Mn2V2Se3S3 (Pm) / hybrid DFT (HSE06) / calculated band gap 0.00 eV
tetragonal Fe4Pd4Pt5 (I4/m, tetragonal) / EAM (force field) / atomic volume 13.6 Å^3/atom
Ca2TeF2 (P-3m1) / DFT (PBEsol) (remark: doubtful) / m_h* (harmonic average over directions) 0.569 m₀
PtAu3Pd3Al (C2/c) / DFT (r2SCAN) / wavenumber of the lowest-lying optical phonon at the Brillouin zone centre (negative if imaginary) 29.18 1/cm
URh2Ge2 (I4/mmm), +1.6% uniaxial strain along [100] / hybrid DFT (HSE06) / D(E) averaged from about 0.4 eV below to about 0.4 eV above E_F 0.322 states/eV per atom / maximum site-projected spin moment 2.365 μB
Mo3RuIrPt (Amm2), +2.4% uniaxial strain along [001] / revTPSS / D(E) averaged from about 0.4 eV below to about 0.4 eV above E_F 0.801 states/eV per atom
rhombohedral Co5Pd3 (R3m, rhombohedral), at 10 GPa / r²SCAN+rVV10 / D(E) averaged from about 0.2 eV below to about 0.2 eV above E_F 0.800 states/eV per atom / spin polarization near the Fermi level -64.06 % / maximum site-projected spin moment 2.123 μB
chalcopyrite AgGaTe2, +1% biaxial strain in the (001) plane / hybrid DFT (HSE06) / lattice parameter a 6.438 Å / lattice parameter c 11.99 Å / volumetric mass density 5.783 g/cm³ / mean NN distance 2.687 Å / minimum first-shell distance around Te 2.646 Å / maximum distance from Te to its first-shell neighbors 2.810 Å [observed: unstrained AgGaTe2 (chalcopyrite, I-42d): a = 6.301, c = 11.96 Å (298 K), density = 6.05 g/cm³ (X-ray)]